DFT results

Formula	Method	ΔE_ads for the last O atoms to adsorb [eV]	Mean adsorption energy of oxygen [eV]
oxygen on a monolayer of Pd on Pt(111), after 1 L of O2 at 450 K	r2SCAN (VASP)	-1.45	-1.45
O/Pt(1 ML)/Ir(111) (3 L O2 dosed at 250 K)	r2SCAN (VASP)	-0.73	-0.66